r²SCAN gives a threefold-coordinated C adatom atop a second-layer C, bonded to three Si and carrying a dangling bond, near the SiO2/4H-SiC interface on the polar faces (0.5 Å into the amorphous SiO2 from interface 1, the Si face, (0001), of 4H-SiC against SiO2, total charge +1, reaction: among the atoms of C-H + H on an anion, a step that breaks C-H and C-H and forms C-C, Si-C and H-H) (remark: one path at one site in one model; the same calculation in HSE06 missed its lab check) an IS energy w.r.t. neutral DB + H2(g) + h⁺ at E_VBM(4H-SiC) of -4.02 eV and a final-state energy vs. isolated neutral dangling bond + H2(g) + hole at the VBM of 4H-SiC of -2.01 eV.